First-principles data

## monoclinic InTaO3 in #12, (110) slab, 12.5 Å thick
GGA-PBEsol results
surface energy: 0.5 J/m²

## tetragonal NaAlI4 (sodium tetraiodoaluminate) in #82
PET-OMAD-S (machine-learned potential) results
remark: doubtful: it relaxed to a cell whose proportions differ from the given one's by over 8%
lowest optical phonon at the zone centre (negative if imaginary): 42.73 cm⁻¹

## trigonal CoNi4Cu3 in #156, (11-20) slab, 6.2 Å thick
r²SCAN results
density of states within about 0.2 eV of the Fermi level: 0.866 states/eV per atom
spin polarisation near the Fermi level: -70.49 %
largest spin moment on one atom: 2.095 μB

## cubic MnAl (manganese aluminum) in #221, Mn-site In, 1 out of 16
GGA-PBEsol results
density of states within about 0.4 eV of the Fermi level: 0.933 states/eV per atom
spin polarisation near the Fermi level: -67.70 %
largest spin moment on one atom: 2.534 μB